Simulation summary

- low-density a-InGaZnO₄ (ρ = 5.53 g/cm³), In atom (neighbours O at 2.07, 2.11, 2.12, 2.18 and 2.24 Å; H at 2.43 Å; nearest metal Zn at 3.05 Å; 2.43 Å from the defect) at interstitial H (charge 0; as H on metal; nearest metals Zn at 1.8 Å, In at 2.4 Å, Zn at 2.5 Å, In at 2.9 Å and Ga at 3.2 Å): LAK on r2SCAN geometries (remark: a learned potential made the glass; the isotropic part lacks core polarization; this form is never the stable one in HSE06) ¹¹⁵In isotropic hyperfine coupling constant -106 MHz, smallest-magnitude eigenvalue of the In-115 hyperfine matrix -101 MHz, intermediate-magnitude principal value of the ¹¹⁵In hyperfine tensor -107 MHz, principal hyperfine parameter A_ii of ¹¹⁵In (largest in magnitude) -109 MHz
- fluorinated wz-ZnO(101̄0), 11.9 F nm⁻², reaction Zn* + 2 F* + CH3OH(g) → Zn vacancy + ZnF(OCH3)(g) + HF(g) at a top Zn atom (originally bonded to 4 F and 1 O), surface area of 1.34 nm² per cell: HSE06-D3(BJ)//r2SCAN+rVV10 (remark: r2SCAN+rVV10 missed its lab check on which materials etch; the surface is metastable, as it has a lower form) overall reaction energy, normalised to the number of atoms removed 2.96 eV